First-principles data

| compound | case | theory | remark | result |
|---|---|---|---|---|
| β-Si3N4(0001) surface with 6.0 NH2/nm² and 6.0 NH/nm² | reaction N-Zr(C5H5)(NMe2)2* + N2H4 → N-Zr(C5H5)(NMe2)(NHNH2)* + HNMe2 (co-reactant's ligand exchange; following N-H* + ZrCp(NMe2)3 → N-Zr(C5H5)(NMe2)2* + HNMe2; the grafted Zr is bonded to one NH of the surface), 1.50 nm² surface cell | transition-state theory on HSE06-D3(BJ)//r²SCAN+rVV10 with a ωB97M-V cluster correction | r2SCAN+rVV10 missed its lab check on barriers | log10 of the rate constant of crossing the barrier in s⁻¹ (from the adsorbed state, 300 °C) 4.6; log10 of the rate constant of crossing the barrier in s⁻¹ (from the adsorbed state, 400 °C) 5.7 |
| α-quartz SiO2(0001) with a bare, siloxane-reconstructed surface | etch step (*O)3SiF + HF(g) + HF(g) → (*O)2SiF2 + *OH + HF(g) (HF breaking the Si-O back bond, with a second HF as the proton's relay; once the site has reacted with 1 HF), 1.44 nm² supercell | transition-state theory on HSE06-D3(BJ)//r²SCAN+rVV10 with a CCSD(T) cluster correction | r2SCAN+rVV10 missed its lab check on barriers | log10 of the rate constant of crossing the barrier in s⁻¹ (from the adsorbed state, 25 °C) -4.4; log10 of the rate constant of crossing the barrier in s⁻¹ (from the adsorbed state, 250 °C) 2.2; log10 of the rate constant of crossing the barrier in s⁻¹ (from the adsorbed state, 600 °C) 5.6 |